crystal, space group, theory, remark, energy relative to the I4/m phase [meV/atom]
ordered SrZr₀.₅Ti₀.₅O₃, "Fm3̄m, #225", rigid-ion Morse (force field), -, 1.20
O1-NiO₂, "P3̄m1, #164", DFT (LDA), -, -23.61
O₂V(R), -, PBE+D2, doubtful: it includes the strain energy of another functional's geometry, -74.66
SnS2, P63/mmc, RPBE, doubtful: it includes the strain energy of another functional's geometry, 234.7
CdO₆Sr₂W, "Pmmn, #59", DFT-r2SCAN, -, 51.50
Pb2MgMoO6, C2/m, revPBE+U, -, -2.51